We ran HISS on missing O atom near the interface of amorphous SiO2 with amorphous InGaZnO4, atomistic model 2 (2.1 Å from interface 2 on the amorphous InGaZnO4 side) (remark: one site in one model; shallow levels aren't counted; a lower structure may be missing) and found that its stable charge across the gap of amorphous InGaZnO4 is 2 e.

We ran r2SCAN on interstitial H atom in the vicinity of the a-Al2O3/a-InGaZnO4 interface (4.5 Å deep in the amorphous InGaZnO4 measured from interface #1, number of bonds: 1 to O for charge +1 e, 1 to Ga for charge -1 e) (remark: one site in one model; shallow levels aren't counted; its depth differs with its charge) and found that its stable charge across the gap of amorphous InGaZnO4 is 1 e.